At the DFT-r2SCAN level, CaNi₂Sb₂ (space group I4/mmm, #139) shows a plasma frequency of 4.84 eV, a rms Fermi velocity of 6.39 ×10⁵ m/s, a resistivity times mean free path of 13.8 ×10⁻¹⁶ Ω m², a lowest plasma frequency of 4.41 eV, a highest plasma frequency of 5.60 eV and a resistivity times mean free path along best axis of 11.3 ×10⁻¹⁶ Ω m².
According to DFT-r2SCAN, Co₂AuZn₃ (space group Cmmm, #65) has a plasma frequency of 5.81 eV, a rms Fermi velocity of 8.69 ×10⁵ m/s, a resistivity times mean free path of 14.4 ×10⁻¹⁶ Ω m², a lowest plasma frequency of 5.54 eV, a highest plasma frequency of 6.14 eV and a resistivity times mean free path along best axis of 14.0 ×10⁻¹⁶ Ω m².
At the DFT-r2SCAN level, CoNi₃Rh₃ (space group P6₃/m, #176) shows a plasma frequency of 4.16 eV, a rms Fermi velocity of 3.00 ×10⁵ m/s, a resistivity times mean free path of 11.2 ×10⁻¹⁶ Ω m², a lowest plasma frequency of 4.08 eV, a highest plasma frequency of 4.31 eV and a resistivity times mean free path along best axis of 10.6 ×10⁻¹⁶ Ω m².
At the DFT-r2SCAN level, Pt6Cu5Ge (space group Cmmm) shows a plasma frequency of 5.92 eV, a rms Fermi velocity of 7.02 ×10⁵ m/s, a resistivity times mean free path of 10.3 ×10⁻¹⁶ Ω m², a lowest plasma frequency of 5.36 eV, a highest plasma frequency of 6.61 eV and a resistivity times mean free path along best axis of 8.72 ×10⁻¹⁶ Ω m².
At the DFT-r2SCAN level, MnRhSi (space group P-62m, #189) shows a plasma frequency of 3.54 eV, a rms Fermi velocity of 5.21 ×10⁵ m/s, a resistivity times mean free path of 21.3 ×10⁻¹⁶ Ω m², a lowest plasma frequency of 2.45 eV, a highest plasma frequency of 5.07 eV and a resistivity times mean free path along best axis of 10.5 ×10⁻¹⁶ Ω m².
According to DFT-r2SCAN, ZrTi₂Ga (space group P4/mmm, #123) has a plasma frequency of 2.32 eV, a rms Fermi velocity of 2.68 ×10⁵ m/s, a resistivity times mean free path of 26.5 ×10⁻¹⁶ Ω m², a lowest plasma frequency of 2.04 eV, a highest plasma frequency of 2.44 eV and a resistivity times mean free path along best axis of 24.0 ×10⁻¹⁶ Ω m².
According to DFT-r2SCAN, YSc2Zn6 (space group P6/mmm) has a plasma frequency of 5.13 eV, a rms Fermi velocity of 5.82 ×10⁵ m/s, a resistivity times mean free path of 11.4 ×10⁻¹⁶ Ω m², a lowest plasma frequency of 4.34 eV, a highest plasma frequency of 6.43 eV and a resistivity times mean free path along best axis of 7.29 ×10⁻¹⁶ Ω m².
At the DFT-r2SCAN level, CaPd₂GeSi (space group P4/nmm, #129) shows a plasma frequency of 5.38 eV, a rms Fermi velocity of 6.81 ×10⁵ m/s, a resistivity times mean free path of 11.9 ×10⁻¹⁶ Ω m², a lowest plasma frequency of 3.64 eV, a highest plasma frequency of 6.06 eV and a resistivity times mean free path along best axis of 9.08 ×10⁻¹⁶ Ω m².
According to DFT-r2SCAN, Pd7InSb2P2 (space group I4/mmm) has a plasma frequency of 4.33 eV, a rms Fermi velocity of 6.62 ×10⁵ m/s, a resistivity times mean free path of 18.8 ×10⁻¹⁶ Ω m², a lowest plasma frequency of 2.42 eV, a highest plasma frequency of 5.02 eV and a resistivity times mean free path along best axis of 14.2 ×10⁻¹⁶ Ω m².
At the DFT-r2SCAN level, Ba3Nb2O7 (space group I4/mmm) shows a plasma frequency of 3.31 eV, a rms Fermi velocity of 5.29 ×10⁵ m/s, a resistivity times mean free path of 24.4 ×10⁻¹⁶ Ω m², a lowest plasma frequency of 0.94 eV, a highest plasma frequency of 3.99 eV and a resistivity times mean free path along best axis of 16.8 ×10⁻¹⁶ Ω m².
At the DFT-r2SCAN level, FeIr6Ga (space group P4/mmm) shows a plasma frequency of 5.01 eV, a rms Fermi velocity of 3.88 ×10⁵ m/s, a resistivity times mean free path of 8.52 ×10⁻¹⁶ Ω m², a lowest plasma frequency of 4.61 eV, a highest plasma frequency of 5.21 eV and a resistivity times mean free path along best axis of 8.03 ×10⁻¹⁶ Ω m².
At the DFT-r2SCAN level, PrAuPb (space group P6₃/mmc, #194) shows a plasma frequency of 2.44 eV, a rms Fermi velocity of 4.45 ×10⁵ m/s, a resistivity times mean free path of 41.3 ×10⁻¹⁶ Ω m², a lowest plasma frequency of 1.70 eV, a highest plasma frequency of 2.74 eV and a resistivity times mean free path along best axis of 34.9 ×10⁻¹⁶ Ω m².
At the DFT-r2SCAN level, Fe₂CoPt (space group P4/mmm, #123) shows a plasma frequency of 4.04 eV, a rms Fermi velocity of 4.18 ×10⁵ m/s, a resistivity times mean free path of 13.5 ×10⁻¹⁶ Ω m², a lowest plasma frequency of 2.15 eV, a highest plasma frequency of 4.70 eV and a resistivity times mean free path along best axis of 10.2 ×10⁻¹⁶ Ω m².
According to DFT-r2SCAN, LaFe₉Si₄ (space group I4/mcm, #140) has a plasma frequency of 2.60 eV, a rms Fermi velocity of 2.25 ×10⁵ m/s, a resistivity times mean free path of 18.9 ×10⁻¹⁶ Ω m², a lowest plasma frequency of 2.44 eV, a highest plasma frequency of 2.90 eV and a resistivity times mean free path along best axis of 16.2 ×10⁻¹⁶ Ω m².
According to DFT-r2SCAN, ScPdAg (space group Cmcm) has a plasma frequency of 3.61 eV, a rms Fermi velocity of 4.41 ×10⁵ m/s, a resistivity times mean free path of 18.5 ×10⁻¹⁶ Ω m², a lowest plasma frequency of 3.07 eV, a highest plasma frequency of 3.93 eV and a resistivity times mean free path along best axis of 15.7 ×10⁻¹⁶ Ω m².
At the DFT-r2SCAN level, ZrRhIn₅ (space group P4/mmm, #123) shows a plasma frequency of 4.89 eV, a rms Fermi velocity of 7.61 ×10⁵ m/s, a resistivity times mean free path of 16.2 ×10⁻¹⁶ Ω m², a lowest plasma frequency of 3.55 eV, a highest plasma frequency of 5.43 eV and a resistivity times mean free path along best axis of 13.3 ×10⁻¹⁶ Ω m².
At the DFT-r2SCAN level, FeCoPt₂ (space group P4/mmm, #123) shows a plasma frequency of 6.39 eV, a rms Fermi velocity of 7.06 ×10⁵ m/s, a resistivity times mean free path of 10.5 ×10⁻¹⁶ Ω m², a lowest plasma frequency of 6.35 eV, a highest plasma frequency of 6.48 eV and a resistivity times mean free path along best axis of 9.56 ×10⁻¹⁶ Ω m².
According to DFT-r2SCAN, BaPdZn11 (space group C2/m) has a plasma frequency of 5.15 eV, a rms Fermi velocity of 6.43 ×10⁵ m/s, a resistivity times mean free path of 13.2 ×10⁻¹⁶ Ω m², a lowest plasma frequency of 4.50 eV, a highest plasma frequency of 6.00 eV and a resistivity times mean free path along best axis of 10.5 ×10⁻¹⁶ Ω m².
At the DFT-r2SCAN level, Rh₂PtZn (space group I-4m2, #119) shows a plasma frequency of 3.41 eV, a rms Fermi velocity of 2.78 ×10⁵ m/s, a resistivity times mean free path of 14.5 ×10⁻¹⁶ Ω m², a lowest plasma frequency of 2.78 eV, a highest plasma frequency of 3.69 eV and a resistivity times mean free path along best axis of 12.4 ×10⁻¹⁶ Ω m².
At the DFT-r2SCAN level, Ba₂IrAgC (space group P4/mmm, #123) shows a plasma frequency of 3.86 eV, a rms Fermi velocity of 5.47 ×10⁵ m/s, a resistivity times mean free path of 19.7 ×10⁻¹⁶ Ω m², a lowest plasma frequency of 2.38 eV, a highest plasma frequency of 5.79 eV and a resistivity times mean free path along best axis of 9.66 ×10⁻¹⁶ Ω m².
According to DFT-r2SCAN, Pd₃InSb₂ (space group Cmcm, #63) has a plasma frequency of 4.87 eV, a rms Fermi velocity of 7.13 ×10⁵ m/s, a resistivity times mean free path of 16.1 ×10⁻¹⁶ Ω m², a lowest plasma frequency of 4.57 eV, a highest plasma frequency of 5.18 eV and a resistivity times mean free path along best axis of 12.6 ×10⁻¹⁶ Ω m².
At the DFT-r2SCAN level, MgCo₂Ga (space group P4/mmm, #123) shows a plasma frequency of 4.10 eV, a rms Fermi velocity of 4.13 ×10⁵ m/s, a resistivity times mean free path of 13.1 ×10⁻¹⁶ Ω m², a lowest plasma frequency of 3.93 eV, a highest plasma frequency of 4.42 eV and a resistivity times mean free path along best axis of 11.2 ×10⁻¹⁶ Ω m².
At the DFT-r2SCAN level, Bi₃TiO₇ (space group C222₁, #20) shows a plasma frequency of 1.42 eV, a rms Fermi velocity of 1.66 ×10⁵ m/s, a resistivity times mean free path of 42.8 ×10⁻¹⁶ Ω m², a lowest plasma frequency of 1.20 eV, a highest plasma frequency of 1.73 eV and a resistivity times mean free path along best axis of 31.9 ×10⁻¹⁶ Ω m².
According to DFT-r2SCAN, Ti₄Nb₂C₃As₃ (space group C2/c, #15) has a plasma frequency of 2.74 eV, a rms Fermi velocity of 3.17 ×10⁵ m/s, a resistivity times mean free path of 21.6 ×10⁻¹⁶ Ω m², a lowest plasma frequency of 2.32 eV, a highest plasma frequency of 2.93 eV and a resistivity times mean free path along best axis of 18.4 ×10⁻¹⁶ Ω m².